a-InGaZnO4 obtained at a quenching rate of 3 K ps⁻¹, O atom (bonded to 1 In and 2 Ga; 2.76 Å from the defect) at an O vacancy holding one H (charge -1; as H on metal; the missing O was bonded to 3 In; nearest metals In at 1.6 Å, In at 2.1 Å, In at 2.2 Å, Ga at 2.9 Å and Ga at 3.5 Å) by HSE06 on r²SCAN geometries (remark: such values missed their lab check; a learned potential made the glass; metals trap two of the electrons, and in HSE06 such forms are almost never as stable as charge +1) => ¹⁷O NMR quadrupolar coupling parameter C_Q 5.09 MHz